Simulation summary

With DFT (PBEsol), we obtain for AlScLa2O6 in P4/mmm (under 6 GPa pressure) a unit-cell parameter a of 3.889 Å, a unit cell dimension c of 7.650 Å, a theoretical density of 6.399 g/cc, a ⟨d_NN⟩ of 2.049 Å, a shortest center-to-vertex distance in the Al coordination polyhedron of 1.798 Å and a d_max from Al to its first coordination shell of 1.944 Å.
Calculations on antifluorite sodium oxide with DFT (PBEsol) yield a unit-cell parameter a of 5.529 Å, a theoretical density of 2.436 g/cc and a ⟨d_NN⟩ of 2.394 Å. In the lab, it shows a = 5.56 Å (cF12) and a density of 2.39 g/cm³ (fluorite, X-ray).